Calculated properties

Within ωB97X-D3(BJ), gaseous Mo(PF3) (name: (trifluorophosphine)molybdenum) (remark: a ground state's spin is unsure) is found to have a d(Mo–P) of 2.239 Å.